First-principles data

pristine Ta(110), ordered monolayer of the phosphonic acid C11H23O3P (R-PO(OH)2 → RPO3H* + ½ H2, R = undec-10-enyl), 3.72 molecules per nm², 2 per cell / optB88-vdW on rev-vdW-DF2 geometries (remark: this kind of calculation missed its lab check; such changes were mostly too negative; noisy by about 0.05 eV) / change in work function after coating (Δφ): -2.10 eV
pristine W(110), ordered monolayer of the phosphonic acid C7H9O3P (R-PO(OH)2 → RPO3H* + ½ H2, R = benzyl), 4.04 molecules per nm², 2 per cell / BEEF-vdW on rev-vdW-DF2 geometries (remark: this kind of calculation missed its lab check; such changes were mostly too negative) / change in work function after coating (Δφ): -2.36 eV
tetragonal W$_{2}$N of β-Mo$_{2}$N type, bare (001) surface, ordered monolayer of the thiol C18H38S (R-SH → RS* + ½ H2, R = octadecyl), 3.64 molecules per nm², 2 per cell / r2SCAN+rVV10 on rev-vdW-DF2 geometries (remark: this kind of calculation missed its lab check; such changes were mostly too negative) / change in work function after coating (Δφ): -0.59 eV
pristine Ir(111), ordered monolayer of the phosphonic acid C2H7O3P (R-PO(OH)2 → RPO3H* + ½ H2, R = ethyl), 3.93 molecules per nm², 1 per cell / BEEF-vdW on rev-vdW-DF2 geometries (remark: this kind of calculation missed its lab check; such changes were mostly too negative) / change in work function after coating (Δφ): -1.87 eV